Calculated properties

| Compound | System | Functional | Remark | Result |
|---|---|---|---|---|
| a-InGaZnO$_{4}$ obtained at a quenching rate of 270 K ps⁻¹ | O atom (bonded to 2 In, 1 Ga and 1 Zn; 3.35 Å from the defect) at an O vacancy (charge +2; the missing O was bonded to 1 In, 1 Ga and 1 Zn; nearest metals Zn at 2.0 Å, In at 2.3 Å, Ga at 2.5 Å, Zn at 3.1 Å and In at 3.3 Å) | LAK on r2SCAN geometries | such values missed their lab check; a learned potential made the glass; the sign means little, as η is near 1 | nuclear quadrupole coupling constant C_Q of ¹⁷O 0.86 MHz |
| amorphous indium gallium zinc oxide with an atomic ratio of In:Ga:Zn = 5:1:3 | O atom (bonded to 2 In and 2 Zn at 1.99 to 2.29 Å), quenched structure 3, no defects | DFT (r2SCAN) | such values missed their lab check; a learned potential made the glass | nuclear quadrupole coupling constant C_Q of ¹⁷O 2.29 MHz; asymmetry parameter of the nuclear quadrupole interaction 0.82 |
| amorphous indium gallium zinc oxide with an atomic ratio of In:Ga:Zn = 2:1:2 | O atom (bonded to 1 In, 1 Ga and 2 Zn; 1.99 Å from the defect) at an O vacancy (charge +2; the missing O was bonded to 2 In, 1 Ga and 1 Zn; nearest metals Zn at 2.0 Å, Ga at 2.4 Å, In at 2.4 Å, In at 2.4 Å and Zn at 3.2 Å) | HSE06 on r2SCAN geometries | such values missed their lab check; a learned potential made the glass; includes a lasting rearrangement of the glass | nuclear quadrupole coupling constant C_Q of ¹⁷O -2.17 MHz |
| amorphous indium gallium zinc oxide with an atomic ratio of In:Ga:Zn = 1:1:2 | O atom (bonded to 2 In and 2 Zn; 3.26 Å from the defect) at interstitial H (charge -1; as H on metal; nearest metals Ga at 1.6 Å, Zn at 1.9 Å, Zn at 2.3 Å, In at 3.0 Å and Zn at 3.2 Å) | HSE06 on r2SCAN geometries | such values missed their lab check; a learned potential made the glass; usually not the lowest form at this charge; includes a lasting rearrangement of the glass | nuclear quadrupole coupling constant C_Q of ¹⁷O 2.58 MHz |
| amorphous In-Zn mixed oxide with a molar In-to-Zn ratio of 1:2 | O atom (bonded to 1 In and 3 Zn at 1.90 to 2.15 Å), quenched structure 1, no defects | LAK on r2SCAN geometries | such values missed their lab check; a learned potential made the glass | nuclear quadrupole coupling constant C_Q of ¹⁷O -2.57 MHz |
| amorphous indium gallium zinc oxide with an atomic ratio of In:Ga:Zn = 1:3:2 | O atom (bonded to 1 In, 1 Ga and 1 Zn; 3.91 Å from the defect) at an O vacancy holding two H (charge 0; as two H on metals; the missing O was bonded to 1 In, 1 Ga and 2 Zn; nearest metals Zn at 1.7 Å, Ga at 1.9 Å, Zn at 2.3 Å, In at 2.4 Å and Zn at 3.5 Å) | HSE06 on r2SCAN geometries | such values missed their lab check; a learned potential made the glass | nuclear quadrupole coupling constant C_Q of ¹⁷O 5.45 MHz |
| amorphous Ga-Zn mixed oxide with a molar Ga-to-Zn ratio of 1:2 | O atom (bonded to 1 Ga and 3 Zn; 3.41 Å from the defect) at an O vacancy (charge 0; the missing O was bonded to 1 Ga and 2 Zn; nearest metals Zn at 1.4 Å, Ga at 1.5 Å, Zn at 2.2 Å, Ga at 3.2 Å and Ga at 3.5 Å) | LAK on r2SCAN geometries | such values missed their lab check; a learned potential made the glass | nuclear quadrupole coupling constant C_Q of ¹⁷O 2.50 MHz |
| amorphous In-Zn mixed oxide with a molar In-to-Zn ratio of 2:1 | O atom (bonded to 2 In and 2 Zn; 3.09 Å from the defect) at an O vacancy holding two H (charge +2; as one H on metal and a hydroxyl; the missing O was bonded to 2 In and 2 Zn; nearest metals In at 2.0 Å, Zn at 2.1 Å, In at 2.7 Å, Zn at 3.3 Å and Zn at 3.4 Å) | DFT (r2SCAN) | such values missed their lab check; a learned potential made the glass | nuclear quadrupole coupling constant C_Q of ¹⁷O -1.85 MHz; asymmetry parameter of the nuclear quadrupole interaction 0.85 |
| amorphous indium gallium zinc oxide with an atomic ratio of In:Ga:Zn = 3:1:2 | O atom (bonded to 2 In and 2 Zn at 1.96 to 2.23 Å), quenched structure 3, no defects | DFT (r2SCAN) | such values missed their lab check; a learned potential made the glass | nuclear quadrupole coupling constant C_Q of ¹⁷O -2.13 MHz; asymmetry parameter of the nuclear quadrupole interaction 0.76 |
| amorphous In-Ga-Zn oxide (In:Ga:Zn = 3:2:1) | O atom (bonded to 2 In and 1 Zn at 1.90 to 2.08 Å), defect-free, quenched sample 1 | HSE06 on r2SCAN geometries | such values missed their lab check; a learned potential made the glass | nuclear quadrupole coupling constant C_Q of ¹⁷O 4.84 MHz |
| amorphous indium gallium zinc oxide with an atomic ratio of In:Ga:Zn = 5:1:6 | O atom (bonded to 1 In and 2 Zn; 3.46 Å from the defect) at an O vacancy holding one H (charge -1; as H on metal; the missing O was bonded to 3 In; nearest metals In at 1.9 Å, In at 2.2 Å, In at 2.4 Å, In at 2.5 Å and Ga at 3.6 Å) | DFT (r2SCAN) | such values missed their lab check; a learned potential made the glass; it may ionize in a larger cell; metals trap two of the electrons, and in HSE06 such forms are almost never as stable as charge +1; includes a lasting rearrangement of the glass; the sign means little, as η is near 1 | nuclear quadrupole coupling constant C_Q of ¹⁷O -3.23 MHz; asymmetry parameter of the nuclear quadrupole interaction 0.94 |
| amorphous Ga-Zn mixed oxide with a molar Ga-to-Zn ratio of 1:1 | O atom (bonded to 3 Zn; 3.35 Å from the defect) at an O vacancy (charge +2; the missing O was bonded to 2 Ga and 2 Zn; nearest metals Ga at 1.8 Å, Ga at 2.4 Å, Zn at 2.5 Å, Zn at 2.8 Å and Zn at 2.8 Å) | HSE06 on r2SCAN geometries | such values missed their lab check; a learned potential made the glass; includes a lasting rearrangement of the glass | nuclear quadrupole coupling constant C_Q of ¹⁷O 3.86 MHz |
| amorphous indium gallium zinc oxide with an atomic ratio of In:Ga:Zn = 3:1:1 | O atom (bonded to 3 In and 1 Zn; 2.72 Å from the defect) at an O vacancy holding one H (charge +1; as H on metal; the missing O was bonded to 3 In and 1 Ga; nearest metals Ga at 1.7 Å, In at 2.3 Å, In at 2.6 Å, In at 2.7 Å and In at 3.3 Å) | LAK on r2SCAN geometries | such values missed their lab check; a learned potential made the glass | nuclear quadrupole coupling constant C_Q of ¹⁷O -3.54 MHz |
| amorphous indium gallium zinc oxide with an atomic ratio of In:Ga:Zn = 1:2:1 | O atom (bonded to 1 In and 2 Ga at 1.85 to 2.19 Å), quenched structure 2, no defects | DFT (r2SCAN) | such values missed their lab check; a learned potential made the glass | nuclear quadrupole coupling constant C_Q of ¹⁷O 4.52 MHz; asymmetry parameter of the nuclear quadrupole interaction 0.53 |
| amorphous-phase In$_{2}$O$_{3}$ | O atom (bonded to 4 In; 2.67 Å from the defect) at an O vacancy holding two H (charge 0; as two H on metals; the missing O was bonded to 4 In; nearest metals In at 1.8 Å, In at 2.4 Å, In at 2.5 Å, In at 3.1 Å and In at 3.7 Å) | HSE06 on r2SCAN geometries | such values missed their lab check; a learned potential made the glass | nuclear quadrupole coupling constant C_Q of ¹⁷O 4.15 MHz |
| amorphous In-Ga oxide (In:Ga = 3:1) | O atom (bonded to 4 In; 3.66 Å from the defect) at an O vacancy holding one H (charge +1; as H on metal; the missing O was bonded to 4 In; nearest metals In at 2.0 Å, In at 2.4 Å, In at 2.5 Å, In at 2.6 Å and In at 3.2 Å) | DFT (r2SCAN) | such values missed their lab check; a learned potential made the glass | nuclear quadrupole coupling constant C_Q of ¹⁷O -1.92 MHz; asymmetry parameter of the nuclear quadrupole interaction 0.55 |
| amorphous Ga-Zn mixed oxide with a molar Ga-to-Zn ratio of 2:1 | O atom (bonded to 3 Zn; 1.88 Å from the defect) at interstitial H (charge -1; as a hydroxyl; nearest metals Zn at 2.6 Å, Zn at 2.6 Å, Zn at 2.6 Å, Zn at 2.7 Å and Zn at 2.7 Å) | DFT (r2SCAN) | such values missed their lab check; a learned potential made the glass; metals trap two of the electrons, and in HSE06 such forms are almost never as stable as charge +1; includes a lasting rearrangement of the glass | nuclear quadrupole coupling constant C_Q of ¹⁷O 2.25 MHz; asymmetry parameter of the nuclear quadrupole interaction 0.35 |
| amorphous indium gallium zinc oxide with an atomic ratio of In:Ga:Zn = 4:2:3 | O atom (bonded to 3 In and 1 Zn at 2.00 to 2.26 Å), quenched structure 3, no defects | HSE06 on r2SCAN geometries | such values missed their lab check; a learned potential made the glass | nuclear quadrupole coupling constant C_Q of ¹⁷O -3.12 MHz |
| amorphous-phase Ga$_{2}$O$_{3}$ | O atom (bonded to 3 Ga; 2.62 Å from the defect) at an O vacancy holding two H (charge 0; as two H on metals; the missing O was bonded to 3 Ga; nearest metals Ga at 1.8 Å, Ga at 1.8 Å, Ga at 2.5 Å, Ga at 3.1 Å and Ga at 3.5 Å) | HSE06 on r2SCAN geometries | such values missed their lab check; a learned potential made the glass | nuclear quadrupole coupling constant C_Q of ¹⁷O 5.74 MHz |
| amorphous In-Ga mixed oxide with a molar In-to-Ga ratio of 1:1 | O atom (bonded to 3 In and 1 Ga at 1.93 to 2.39 Å), quenched structure 2, no defects | DFT (r2SCAN) | such values missed their lab check; a learned potential made the glass | nuclear quadrupole coupling constant C_Q of ¹⁷O -1.37 MHz; asymmetry parameter of the nuclear quadrupole interaction 0.60 |
| amorphous indium gallium zinc oxide with an atomic ratio of In:Ga:Zn = 2:1:3 | O atom (bonded to 2 In and 1 Zn; to 2 In and 2 Zn without the defect; 2.38 Å from the defect) at an O vacancy holding one H (charge +1; as H on metal; the missing O was bonded to 1 In, 2 Ga and 1 Zn; nearest metals Ga at 1.8 Å, Zn at 2.0 Å, Ga at 2.3 Å, In at 2.6 Å and In at 3.3 Å) | LAK on r2SCAN geometries | such values missed their lab check; a learned potential made the glass | nuclear quadrupole coupling constant C_Q of ¹⁷O 3.25 MHz |
| amorphous indium gallium zinc oxide with an atomic ratio of In:Ga:Zn = 2:1:1 | O atom (bonded to 2 In and 1 Zn; 2.97 Å from the defect) at interstitial H (charge -1; as a hydroxyl; nearest metals Zn at 2.4 Å, Zn at 2.5 Å, In at 2.6 Å, In at 2.8 Å and In at 3.0 Å) | DFT (r2SCAN) | such values missed their lab check; a learned potential made the glass; metals trap two of the electrons, and in HSE06 such forms are almost never as stable as charge +1 | nuclear quadrupole coupling constant C_Q of ¹⁷O 4.94 MHz; asymmetry parameter of the nuclear quadrupole interaction 0.59 |
| amorphous In-Zn mixed oxide with a molar In-to-Zn ratio of 1:1 | O atom (bonded to 1 In and 2 Zn; 1.72 Å from the defect) at interstitial H (charge +1; as a hydroxyl; nearest metals In at 2.5 Å, In at 2.7 Å, In at 2.7 Å, Zn at 2.8 Å and Zn at 2.9 Å) | HSE06 on r2SCAN geometries | such values missed their lab check; a learned potential made the glass; includes a lasting rearrangement of the glass | nuclear quadrupole coupling constant C_Q of ¹⁷O -3.40 MHz |
| amorphous In-Zn mixed oxide with a molar In-to-Zn ratio of 1:3 | O atom (bonded to 2 In and 2 Zn at 1.98 to 2.21 Å), quenched structure 2, no defects | LAK on r2SCAN geometries | such values missed their lab check; a learned potential made the glass | nuclear quadrupole coupling constant C_Q of ¹⁷O 1.35 MHz |